DFT results

compound, case, method, remark, ΔBE(Zn 2p) relative to the Zn mean in the defect-free film [eV]
am-InGaZnO₄, "Zn atom (neighbours O at 1.97, 1.97, 1.97 and 1.99 Å; nearest metal Ga at 2.95 Å; 2.4 Å from the defect) at interstitial H (charge +1; as a hydroxyl; nearest metals Ga at 2.3 Å, Zn at 2.4 Å, Zn at 2.6 Å, In at 2.8 Å and In at 2.8 Å)", r²SCAN ΔSCF, "not checked against measurements; a learned potential made the glass; includes a lasting rearrangement of the glass; without the cell's charged background, about 0.2 eV higher per unit of positive charge", -0.32